Computed values

* BiPd$_{6}$La [P4/mmm], $\mathrm{Pd_{i}}^{0}$ defect, 32-atom cell: optB88-vdW electronic DOS in a window of about ±0.4 eV centered on the Fermi energy 0.407 states/eV per atom
* CuAu$_{2}$ [P$\bar{6}$2m], (10$\bar{1}$0) facet, 13.0 Å film: PBEsol electronic DOS in a window of about ±0.2 eV centered on the Fermi energy 0.326 states/eV per atom